r²SCAN predicts that Cu<sub>5</sub>Sn (R32, no. 155) has an a of 4.598 Å, a length of lattice vector c of 12.95 Å, a crystallographic density D<sub>x</sub> of 9.167 g cm⁻³, a nearest-neighbor distance averaged over all atoms of 2.606 Å, a shortest bond length from Cu to its first coordination sphere of 2.571 Å and a d<sub>max</sub> from Cu to its first coordination shell of 2.698 Å.
r²SCAN predicts that PtCo<sub>5</sub>Al<sub>6</sub> (Cmmm, no. 65) (at a pressure of 4 GPa) has an a of 4.032 Å, a length of lattice vector b of 12.10 Å, a length of lattice vector c of 5.739 Å, a crystallographic density D<sub>x</sub> of 7.731 g cm⁻³, a nearest-neighbor distance averaged over all atoms of 2.430 Å and a shortest bond length from Co to its first coordination sphere of 2.412 Å.
r²SCAN predicts that Ba3Zn2Sn2Pb2 (Cm) has an a of 13.20 Å, a length of lattice vector b of 4.785 Å, a length of lattice vector c of 9.714 Å, a crystallographic density D<sub>x</sub> of 6.516 g cm⁻³, a nearest-neighbor distance averaged over all atoms of 2.980 Å and an interaxial angle β in the conventional cell of 96.90 degrees.
r²SCAN predicts that Sc<sub>2</sub>Ti<sub>2</sub>Ni<sub>7</sub>Pd<sub>5</sub> (I-42m, no. 121) has an a of 5.316 Å, a length of lattice vector c of 15.14 Å, a crystallographic density D<sub>x</sub> of 8.763 g cm⁻³, a nearest-neighbor distance averaged over all atoms of 2.626 Å, a shortest bond length from Ni to its first coordination sphere of 2.609 Å and a d<sub>max</sub> from Ni to its first coordination shell of 2.728 Å.